r2SCAN run on Ti3V3Sn2 in Pmm2 finished: E_f = -0.23 eV per atom
r2SCAN run on Y8Ga3Se4S in R-3m finished: E_f = -1.58 eV per atom
r2SCAN run on Ba2AgO2F in R-3m finished: E_f = -2.48 eV per atom
r²SCAN+rVV10 run on C8H7FO3 in C2 finished: E_f = -0.46 eV per atom
r2SCAN run on Tl2Y4Cu4S9 in C2/m finished: E_f = -1.46 eV per atom
r²SCAN+rVV10 run on copper tungsten selenide (Cu2WSe4) in P-42m finished: E_f = -0.36 eV per atom
r2SCAN run on BaCaPa2O7 in I-4m2 finished: E_f = -3.63 eV per atom
r2SCAN run on PtZnSi in Pnma finished: E_f = -0.52 eV per atom
r²SCAN+rVV10 run on caesium silver bismuth iodide double perovskite finished: E_f = -1.00 eV per atom
r2SCAN run on V6Mo in R-3 finished: E_f = -0.04 eV per atom
r²SCAN+rVV10 run on Fr2NaAt in P4/mmm finished: E_f = -0.73 eV per atom
r²SCAN+rVV10 run on Cs2NaScP2 in Ibam finished: E_f = -0.92 eV per atom
r2SCAN run on NiP4 in C2/m finished: E_f = -0.18 eV per atom
r2SCAN run on RbK4Ag3F12 in Im-3 finished: E_f = -2.14 eV per atom
r2SCAN run on tantalum(IV) oxide (TaO2) in I41/amd finished: E_f = -2.78 eV per atom
r2SCAN run on Ca2Ni4RuGe3 in P-4m2 finished: E_f = -0.40 eV per atom
r2SCAN run on ordered Hf0.75Zr0.25Sb0.5As0.5 in P3m1 finished: E_f = -0.98 eV per atom
r²SCAN+rVV10 run on Sr4PbCl10 in I4/m finished: E_f = -2.62 eV per atom
r2SCAN run on CaYPt in C2/m finished: E_f = -0.86 eV per atom
r2SCAN run on RaTi(BO3)2 in R-3m finished: E_f = -3.03 eV per atom
r2SCAN run on Sc6HfIn in P4/mmm finished: E_f = -0.12 eV per atom
r²SCAN+rVV10 run on FrYTe2 in R-3m finished: E_f = -1.63 eV per atom
r2SCAN run on ZrTiInN in P-3m1 finished: E_f = -1.19 eV per atom
r2SCAN run on CaNpS3 in Pnma finished: E_f = -2.07 eV per atom
r²SCAN+U run on SrCoF4 in I41/a finished: E_f = -3.27 eV per atom
r2SCAN run on ThPa2Pu3P6 in C2/m finished: E_f = -1.56 eV per atom
r²SCAN+rVV10 run on SnTe5 in P2/m finished: E_f = -0.06 eV per atom
r2SCAN run on Sc2ZnAl9 in P4/mmm finished: E_f = -0.27 eV per atom
r2SCAN run on Ba2SrBiO6 in P-31c finished: E_f = -2.11 eV per atom
r2SCAN run on Mg2Co5Ge4 in Fmmm finished: E_f = -0.01 eV per atom
r²SCAN+rVV10 run on LaBi3Se6 in P21/m finished: E_f = -0.92 eV per atom
r²SCAN+rVV10 run on ordered W0.75Mo0.25TeSe in P3m1 finished: E_f = -0.35 eV per atom